Simulation summary

When monoclinic Sn₂SiGeO₈ in Pm, No. 6 is calculated with PBEsol+D3(BJ) (remark: doubtful: it includes the strain energy of another functional's geometry), the energy of mixing from SnSiO4 and SnGeO4 in the Pmn21 structure is 2.837 meV/atom.